Computed values

ScAlNb2O8 [Cm], on the lattice of LuAlNb2O8 / rSCAN / electron effective mass 1.24 m_e
ZnHgBr4, sheet, isotropic in-plane strain of +3.6% / DFT-LDA (remark: doubtful) / electron effective mass 0.36 m_e
Mo3WS8 [Pmm2], biaxially strained by -1.6% in the (010) plane / PBE+D3(BJ) (remark: doubtful) / electron effective mass 0.66 m_e
GaB2N3 [Fmm2] / rVV10 / electron effective mass 0.55 m_e
ScIn3N4 [Cm], +1.6% biaxial strain in the (001) plane / DFT (PBE) / electron effective mass 0.12 m_e
Pb2ZrSnO6 [R3m] / PBEsol+U / electron effective mass 0.35 m_e
ScGaAl2N4 [Cm] / DFT (PBE) / electron effective mass 0.28 m_e
GeC7 [P-43m], -1% biaxial strain in the (001) plane / GFN1-xTB (tight binding) / electron effective mass 0.57 m_e
ScAlN2 [R-3m], biaxially strained by -1% in the (11-20) plane / vdW-DF-cx (remark: doubtful) / electron effective mass 0.35 m_e
InAlN2O8 [C2] / revPBE / electron effective mass 0.67 m_e
Cu2GaAlO4 [P-3m1], biaxially strained by -2% in the (0001) plane / r2SCAN meta-GGA / electron effective mass 0.56 m_e
zeta-Nb2O5, -0.8% strain applied along the [010] axis / DFT (PBEsol) / electron effective mass 1.20 m_e; vs lab value: Nb2O5 (α): electron mass 4 m_e (oxygen-deficient, n-type, Seebeck effect)